| Compound | Theory | Remark | log10 k_fwd (s⁻¹ per site, unit coverages) at 200 °C | log10 k_fwd (s⁻¹ per site, unit coverages) at 300 °C | log10 k_fwd (s⁻¹ per site, unit coverages) at 400 °C | log10 of the site-normalized backward rate constant in s⁻¹ at unit coverages, 300 °C |
|---|---|---|---|---|---|---|
| elementary step H2O(ads) + Cl(ads) → HCl(ads) + OH(ads) on C54-TiSi2(111) with Si termination | harmonic transition-state theory on optB88-vdW//rev-vdW-DF2 | the same calculation in rev-vdW-DF2 missed its lab check on barriers | 10.1 | 10.4 | 10.6 | 11.4 |